First-principles data

Compound & Space group & Case & Functional & Remark & Result \\
\hline
Sr2ZnP2 & Cmc21 & - & r²SCAN+rVV10 and r²SCAN & - & Fröhlich α (holes) 0.953; stabilisation energy of the hole polaron 29 meV; m* (hole polaron) 0.50 m₀; averaged LO-phonon energy ELO 31 meV \\
Rb3W2Cl9 & P63/mmc & - & r²SCAN+U+rVV10 & without LO-TO splitting & highest Γ-point phonon frequency 337 cm^-1 \\
Sc3AlO & Cmcm & - & DFT-r2SCAN & - & plasma energy ħω_p 3.3 eV; root mean square electron velocity on the Fermi surface 0.34 ×10⁶ m/s; ħω_ln 24 meV; α²F(ω)/ω-weighted RMS phonon energy 28 meV; λ⟨(ħω)²⟩ 250 meV²; phonon energy at 50% of the integrated e-ph coupling strength λ 25 meV \\
ErCu3Fe4O12 & Im-3 & - & r²SCAN+U and PBEsol+U & - & ε_inf 15.6; ε_ionic 48.7; refraction index 3.95; birefringence Δn 0.000; reflectance R (hν < Eg) 0.355; electronic polarizability 39.4 Å³ per formula unit \\
MgCdSe2 & Pmc21 & n-type conduction & HSE06+SOC & - & Seebeck coefficient S at T = 900 K and doping concentration 1e+18 cm⁻³ -415 uV/K; Seebeck coefficient S at T = 900 K and doping concentration 1e+19 cm⁻³ -224 uV/K; Seebeck coefficient S at T = 900 K and doping concentration 1e+20 cm⁻³ -79 uV/K \\
Ca4PtO6 & R-3c & holes & HSE06+SOC & The holes are so heavy that they may hop rather than move in bands, which the calculation assumes & Seebeck coefficient S at T = 900 K and doping concentration 1e+18 cm⁻³ 829 uV/K; Seebeck coefficient S at T = 900 K and doping concentration 1e+19 cm⁻³ 630 uV/K; Seebeck coefficient S at T = 900 K and doping concentration 1e+20 cm⁻³ 432 uV/K; Seebeck coefficient S at T = 900 K and doping concentration 1e+21 cm⁻³ 231 uV/K \\
SnGe3S4 & Pm & - & r²SCAN and r²SCAN+rVV10 & - & max. polar LO freq. 334 cm^-1 \\
rock-salt lutetium bismuthide & Fm-3m & - & r²SCAN+rVV10 & - & mean Lu on-site force constant 92 N/m; mean Bi on-site force constant 112 N/m \\